Simulation summary

Compound; Space group; System; Theory; Remark; Result
trigonal Li₂BaCaP₂(112̄0); P3̄m1, trigonal; thickness t = 11.0 Å; DFT (PBEsol); -; valence band maximum below the vacuum level 3.38 eV
GeP; -; 2D slab; rev-vdW-DF2; -; electron affinity (EA) 4.63 eV
tetragonal Tl₂MnCl₂Br₄; I4/mmm, tetragonal; -; HSE06 hybrid DFT; -; "a-axis lattice constant 7.343 Å; lattice parameter c 10.05 Å; density 5.232 g/cm3; mean NN distance 2.651 Å; shortest interatomic distance d_min 2.260 Å"
hexagonal Hf₄SiN₃; P6₃/mmc, hexagonal; S-on-N substitution (site 1 of 2), 1/18 substitution; optB88-vdW; doubtful: the k-mesh, or the interpolation on it, may be too coarse; electronic density of states near the Fermi level (within about 0.4 eV) 0.374 states/eV per atom
hexagonal Ta₄AlC₃; P6₃/mmc, hexagonal; W-on-Ta substitution (3-fold site), 12.5% W substitution; DFT-LDA; -; electronic density of states near the Fermi level (within about 0.4 eV) 0.341 states/eV per atom
cubic PdSnS(001); P2₁3, cubic; thickness t = 6.1 Å; SCAN+rVV10; -; electron affinity (EA) 4.54 eV
rhombohedral Zr₂ZnN(112̄0); R3̄m, rhombohedral; thickness t = 4.9 Å; DFT (PBEsol); -; calculated band gap 0.00 eV
hexagonal Ti₃Cu₄Si₂; P6̄2m, hexagonal; neutral Ti vacancy defect, 27-atom host supercell, chemical potentials taken from the elemental phases; vdW-DF2; doubtful: it includes the strain energy of another functional's geometry; formation energy 1.75 eV
monoclinic KNaTl₂O₂; Cm, monoclinic; -; SevenNet-l3i5 (machine-learned potential); -; E_f -0.96 eV atom⁻¹
HfWO₄; -; thin (100)-oriented layer, film thickness ca. 10 Å, Miller indices {110} in the underlying tetragonal lattice, Se substitution at the outermost O positions; DFT (PBEsol); -; electronic density of states near the Fermi level (within about 0.2 eV) 0.489 states/eV per atom
Fe2RhPd; P4/mmm; neutral Pd vacancy, 32-atom cell, from the pure elements; DFT (PBEsol); -; formation energy 2.30 eV
hexagonal ordered Ge₁.₅Si₁.₅N₄; P6̄, hexagonal; Pb-on-Ge substitution, 1/6 substitution; DFT (PBEsol); -; "strong optical absorption onset E_onset at 10 μm⁻¹ 3.693 eV; power reflection coefficient at 589 nm 17.02 %; index of refraction at 589 nm 2.405; optical extinction coefficient at a wavelength of 589 nm 0.000; index of refraction at 193 nm 2.632; optical extinction coefficient at a wavelength of 193 nm 0.967"
tetragonal Ca₂Pd₉Bi; P4/mmm, tetragonal; -; r2SCAN meta-GGA; -; electronic density of states near the Fermi level (within about 0.4 eV) 0.597 states/eV per atom
wurtzite InN; P63mc; Ag substituting for In, 1 in 18; r2SCAN meta-GGA; -; calculated E_LUMO − E_HOMO 0.000 eV
trigonal Ba₂MgSn₆; P3̄m1, trigonal; -; DFT (PBEsol); -; "Hill-averaged shear modulus GH 17.28 GPa; VRH Young's modulus 45.64 GPa; C11 61.31 GPa; C12 34.46 GPa; C13 28.52 GPa; C33 77.18 GPa"
monoclinic Ag₂In₂S₃O; Pm, monoclinic; -; DFT (PBEsol); -; average volume per atom 20.0 Å3/atom